Computed values

| formula | space group | theory | result |
|---|---|---|---|
| C11b Ti2Pd | - | GGA-PBEsol | D(E) averaged from about 0.2 eV below to about 0.2 eV above E_F 0.621 states/eV per atom; mean Fermi speed 4.222 10⁵ m/s; VRH shear modulus G 68.49 GPa; E_VRH 179.2 GPa; C11 239.2 GPa; C12 109.9 GPa |
| Ta3In | #123 | PBEsol+SOC | D(E) averaged from about 0.2 eV below to about 0.2 eV above E_F 0.606 states/eV per atom; mean Fermi speed 3.312 10⁵ m/s |
| Ca4GeAs | P4/mmm | GGA-PBEsol | D(E) averaged from about 0.2 eV below to about 0.2 eV above E_F 0.452 states/eV per atom; VRH shear modulus G 24.80 GPa; E_VRH 61.82 GPa; C11 72.56 GPa; C12 34.45 GPa; C13 15.59 GPa |
| SrZnPdGe2 | #119 | GGA-PBEsol | D(E) averaged from about 0.2 eV below to about 0.2 eV above E_F 0.334 states/eV per atom; VRH shear modulus G 36.93 GPa; E_VRH 95.96 GPa; C11 139.0 GPa; C12 31.48 GPa; C13 60.91 GPa |